DFT results

crystal, space group, system, theory, remark, surface energy per unit area [J/m2]
Ru3Ta(0001) slab, No. 194, film thickness 4.3 Å, PET-MAD-S 1.6 (machine-learned potential), -, 2.41
BaIrP, Cmce, "(010) surface, 7.7 Å film", HSE06, doubtful: it includes the strain energy of another functional's geometry, 1.37
Pt4La3Ge2(110) slab, No. 12, film thickness 8.0 Å, r²SCAN+SOC, doubtful: it includes the strain energy of another functional's geometry, 1.29
ZnIrTaMg(110) slab, No. 216, film thickness 4.4 Å, r2SCAN, -, 1.67